First-principles data

We ran DFT (r2SCAN) on C solute diffusion along the fcc-Rh Σ7 (321)/[-111] symmetric tilt GB (remark: this method missed its lab check) and found that its total activation energy for diffusion along [-111] is 0.60 eV, its total activation energy for diffusion along [1-45] is 0.86 eV, its change in diffusion activation energy from bulk to boundary (direction of lowest activation energy) is -1.01 eV and its E_a,gb(min) − E_a,bulk + ΔE_seg is -1.46 eV.
We ran DFT (PBEsol) on self-diffusion along the boundary of an hcp Ru (11-23)[1-100] symmetric tilt bicrystal (remark: the same calculation in r2SCAN missed its lab check) and found that its total activation energy for diffusion along [1-100] is 2.55 eV, its total activation energy for diffusion along [11-2-2] is 2.55 eV and its change in diffusion activation energy from bulk to boundary (direction of lowest activation energy) is -3.01 eV.
When C diffusion along the coincidence interface of Rh(111) with O-terminated α-quartz SiO2(0001) (13:4 surface unit cells, twist angle 13.9°, in-plane strain in SiO2 of -1.5% and -1.5%) is calculated with RPBE (remark: the same calculation in r2SCAN missed its lab check; an idealized interface), the total activation energy for diffusion along [-101] is 1.39 eV, the total activation energy for diffusion along [1-21] is 1.39 eV, the change in diffusion activation energy from bulk to boundary (direction of lowest activation energy) is -0.15 eV and the E_a,gb(min) − E_a,bulk + ΔE_seg is -1.02 eV.
When Ir self-diffusion along the Σ3 (112)[1-10] symmetric tilt grain boundary in fcc Ir is calculated with DFT (r2SCAN) (remark: this method missed its lab check), the total activation energy for diffusion along [1-10] is 3.07 eV, the total activation energy for diffusion along [11-1] is 2.66 eV and the change in diffusion activation energy from bulk to boundary (direction of lowest activation energy) is -1.66 eV.
We ran RPBE on Cu self-diffusion along the Σ17 (410)[001] symmetric tilt grain boundary in fcc Cu (remark: the same calculation in r2SCAN missed its lab check) and found that its total activation energy for diffusion along [001] is 0.37 eV and its total activation energy for diffusion along [1-40] is 0.93 eV.
When fluorine diffusing along a symmetric Σ3 (111)[1-10] tilt grain boundary in BCC molybdenum is calculated with RPBE (remark: the same calculation in r2SCAN missed its lab check), the total activation energy for diffusion along [1-10] is 0.67 eV, the total activation energy for diffusion along [11-2] is 0.68 eV, the change in diffusion activation energy from bulk to boundary (direction of lowest activation energy) is -0.04 eV and the E_a,gb(min) − E_a,bulk + ΔE_seg is -2.11 eV.
When Ir self-diffusion along the coincidence interface of Ir(111) with N-terminated wurtzite AlN(000-1) (matched at 4:3 surface cells, rotated by 30°, AlN strained by 1% and 1%) is calculated with DFT (PBEsol) (remark: the same calculation in r2SCAN missed its lab check; an idealized interface), the total activation energy for diffusion along [-101] is 2.81 eV, the total activation energy for diffusion along [1-21] is 2.81 eV and the change in diffusion activation energy from bulk to boundary (direction of lowest activation energy) is -1.89 eV.
We ran DFT (r2SCAN) on Al self-diffusion along a Σ5 (210)[001] symmetric tilt GB in face-centered cubic Al (remark: this method missed its lab check) and found that its total activation energy for diffusion along [001] is 0.70 eV and its total activation energy for diffusion along [1-20] is 0.80 eV.
When O diffusion along the coincidence interface of Mo(110) with Ta-terminated WC-type TaN(0001) (15:14 surface unit cells, twist angle 0.4°, in-plane strain in TaN of 1.4% and -0.7%) is calculated with DFT (r2SCAN) (remark: this method missed its lab check; an idealized interface), the total activation energy for diffusion along [-111] is 2.21 eV and the total activation energy for diffusion along [1-12] is 1.76 eV.
We ran DFT (r2SCAN) on Cl diffusion along the coincidence interface of Mo(110) with Ti-terminated TiN(111) (matched at 14:13 surface cells, rotated by 0.8°, TiN strained by 0.2% and -2.7%) (remark: this method missed its lab check; an idealized interface) and found that its total activation energy for diffusion along [-111] is 2.64 eV, its total activation energy for diffusion along [1-12] is 2.64 eV, its change in diffusion activation energy from bulk to boundary (direction of lowest activation energy) is -0.43 eV and its E_a,gb(min) − E_a,bulk + ΔE_seg is -2.06 eV.
When Cr solute diffusion along the fcc-Au Σ7 (321)/[-111] symmetric tilt GB is calculated with RPBE (remark: the same calculation in r2SCAN missed its lab check; may depend on the cell's width), the total activation energy for diffusion along [1-45] is 0.80 eV, the change in diffusion activation energy from bulk to boundary (direction of lowest activation energy) is -0.37 eV and the E_a,gb(min) − E_a,bulk + ΔE_seg is -0.38 eV.
When Mn diffusion along the coincidence interface of Cu(111) with β-Si3N4(0001) (9:1 surface unit cells, twist angle 0°, in-plane strain in Si3N4 of -0.3% and -0.3%) is calculated with DFT (r2SCAN) (remark: this method missed its lab check; an idealized interface), the total activation energy for diffusion along [-101] is 1.65 eV, the total activation energy for diffusion along [1-21] is 1.65 eV, the change in diffusion activation energy from bulk to boundary (direction of lowest activation energy) is -0.24 eV and the E_a,gb(min) − E_a,bulk + ΔE_seg is -0.66 eV.